Cs2PbCdF6 (space group No. 225) by r²SCAN → avg. Bader charge (Cs) 0.92 e, avg. Bader charge (Pb) 1.58 e, avg. Bader charge (Cd) 1.49 e, avg. Bader charge (F) -0.82 e
Li5SbS4Cl2 (space group Amm2) by r²SCAN → avg. Bader charge (Li) 0.90 e, avg. Bader charge (Sb) 1.67 e, avg. Bader charge (S) -1.09 e, avg. Bader charge (Cl) -0.92 e
Ce2SnS5 (space group No. 55) by r²SCAN → avg. Bader charge (Ce) 1.90 e, avg. Bader charge (Sn) 1.66 e, avg. Bader charge (S) -1.09 e
KY2AgS4 (space group No. 63) by r²SCAN → avg. Bader charge (K) 0.83 e, avg. Bader charge (Ag) 0.26 e, avg. Bader charge (Y) 2.04 e, avg. Bader charge (S) -1.29 e
Ti5VRh4 (space group P4/mmm) by r²SCAN → avg. Bader charge (Ti) 1.29 e, avg. Bader charge (V) -0.44 e, avg. Bader charge (Rh) -1.50 e
SrCaRh2N2 (space group No. 115) by r²SCAN → avg. Bader charge (Sr) 1.44 e, avg. Bader charge (Ca) 1.46 e, avg. Bader charge (Rh) -0.13 e, avg. Bader charge (N) -1.32 e
RbNa2Sn2I7 (space group No. 44) by r2SCAN+rVV10 → avg. Bader charge (Rb) 0.89 e, avg. Bader charge (Na) 0.86 e, avg. Bader charge (Sn) 0.96 e, avg. Bader charge (I) -0.65 e
rhombohedral perovskite BiAlO3 by r²SCAN → avg. Bader charge (Bi) 1.96 e, avg. Bader charge (Al) 2.59 e, avg. Bader charge (O) -1.52 e
Cu3As (space group Pmmn) by r²SCAN → avg. Bader charge (Cu) 0.16 e, avg. Bader charge (As) -0.49 e
sulphur trioxide (space group No. 14) by r2SCAN+rVV10 → avg. Bader charge (S) 3.85 e, avg. Bader charge (O) -1.28 e
Pd2VO6 (space group P42/mnm) by r²SCAN → avg. Bader charge (Pd) 1.58 e, avg. Bader charge (V) 2.26 e, avg. Bader charge (O) -0.90 e
Ba4(HF2)(PF6)3F4 (space group No. 2) by r²SCAN → avg. Bader charge (Ba) 1.76 e, avg. Bader charge (P) 4.00 e, avg. Bader charge (H) 0.74 e, avg. Bader charge (F) -0.82 e
Mn2Fe3Nb(PO4)6 (space group No. 146) by r2SCAN+U → avg. Bader charge (Mn) 1.64 e, avg. Bader charge (Fe) 2.07 e, avg. Bader charge (Nb) 2.99 e, avg. Bader charge (P) 3.90 e, avg. Bader charge (O) -1.50 e
Tl2RaBr8 (space group No. 12) by r2SCAN+rVV10 → avg. Bader charge (Tl) 1.10 e, avg. Bader charge (Ra) 1.64 e, avg. Bader charge (Br) -0.48 e
Li3Pb2PaSe6 (space group C2/m) by r2SCAN+rVV10 → avg. Bader charge (Li) 0.91 e, avg. Bader charge (Pb) 0.96 e, avg. Bader charge (Pa) 2.16 e, avg. Bader charge (Se) -1.13 e
Ge3SiO8 (space group No. 154) by r²SCAN → avg. Bader charge (Ge) 2.57 e, avg. Bader charge (Si) 3.34 e, avg. Bader charge (O) -1.38 e
La4CTe (space group No. 15) by r²SCAN → avg. Bader charge (La) 0.89 e, avg. Bader charge (C) -2.02 e, avg. Bader charge (Te) -1.56 e
Mg4Rh2PdAu (space group R-3m) by r²SCAN → avg. Bader charge (Mg) 1.59 e, avg. Bader charge (Rh) -1.54 e, avg. Bader charge (Pd) -1.58 e, avg. Bader charge (Au) -1.72 e
NiAuGa (space group No. 12) by r²SCAN → avg. Bader charge (Ni) -0.06 e, avg. Bader charge (Au) -0.50 e, avg. Bader charge (Ga) 0.55 e
Sr2H3Cl (space group No. 164) by r²SCAN → avg. Bader charge (Sr) 1.52 e, avg. Bader charge (H) -0.73 e, avg. Bader charge (Cl) -0.85 e
V2MoCo (space group No. 123) by r²SCAN → avg. Bader charge (V) 0.79 e, avg. Bader charge (Mo) -0.68 e, avg. Bader charge (Co) -0.90 e
ZnCrSiO5 (space group P-1) by r2SCAN+U → avg. Bader charge (Zn) 1.41 e, avg. Bader charge (Cr) 2.15 e, avg. Bader charge (Si) 3.31 e, avg. Bader charge (O) -1.38 e
GaGeAt (space group No. 63) by r2SCAN+rVV10 → avg. Bader charge (Ga) 0.51 e, avg. Bader charge (Ge) -0.18 e, avg. Bader charge (At) -0.33 e
Pt5AgP (space group No. 123) by r²SCAN → avg. Bader charge (Pt) -0.15 e, avg. Bader charge (Ag) 0.34 e, avg. Bader charge (P) 0.39 e